Task: estimate the r²SCAN+rVV10 result for W substituting for Hf at the 180° domain wall on (100) in ferroelectric orthorhombic (Pca2_1) Hf0.5Zr0.5O2 (with the tetragonal pattern reversed and the polar layers in register, cations ordered in planes that alternate along c, charge +2, defect at (0, 0, 0) of the non-polar parent's cell, one defect per 51 Å² of wall).
Answer: shortest bond of W (at its best place at the wall) 1.81 Å, Bader charge of W (at its best place at the wall) 3.14 e, shortest bond of W (in its preferred domain) 1.83 Å and Bader charge of W (in its preferred domain) 3.15 e